bare noncrystalline Al₂O₃, reaction MoOCl4 → MoOCl3* + Cl*, 1.11 nm² supercell / r2SCAN+rVV10 (remark: one patch of a glass that a learned potential made) / Bader charge of the reacting Al atom at the transition state: 2.57 e / Bader charge of the reacting O atom at the transition state: -1.70 e / Bader charge of the reacting Mo atom at the transition state: 2.48 e / Bader charge of the reacting Cl atom at the transition state: -0.60 e